DFT results

AuBrLi2 (space group No. 225); PET-MAD-S 1.6 (machine-learned potential) (remark: without LO-TO splitting); highest-frequency Γ mode without LO–TO splitting 200 1/cm